Compound; Space group; Case; Method; Remark; Result
As3PS6; P2_1, monoclinic; -; HISS+SOC; doubtful: it includes the strain energy of another functional's geometry; energy of mixing from As2S3 and P2S3 in the P21/c structure -0.607 meV/atom
W2IrCo; I4/mmm; on the lattice of W2IrRh; r2SCAN; -; "density of states within about 0.2 eV of the Fermi level 0.475 states/eV per atom; mean Fermi velocity 6.227 10⁵ m/s; spin polarisation near the Fermi level -14.06 %; largest spin moment on one atom 0.762 μB; Drude plasma energy (mean over directions) 6.043 eV; Drude plasma energy (in the basal plane) 6.481 eV"
NbW; Cmmm; at 5 GPa; r2SCAN; -; "longest distance from Nb to its first shell of neighbours 2.776 Å; change in volume -1.956 %"
Na2YAsO4; P2/m; -; optB86b-vdW; -; mean electron mass 0.47 electron masses
YNiBi; P6_3/mmc, hexagonal; -; LDA; -; bulk modulus 97 GPa
Al3AsSb2; I-4m2, tetragonal; -2.4% (001) biaxial strain; PET-OMAD-S+D3(BJ) (machine-learned potential); -; volume 25.5 Å³ per atom
silicon monotelluride; Cmc2_1, orthorhombic; -; r²SCAN+D3(BJ); -; lowest optical phonon at the zone centre (negative if imaginary) 56.97 cm⁻¹
InGa5Sb6; R3, rhombohedral; -1% (0001) biaxial strain; HSE06; -; "calculated smallest direct gap 0.595 eV; energy relative to the unstrained cell 2.663 meV/atom; mean in-plane stress, positive in tension -1.295 GPa"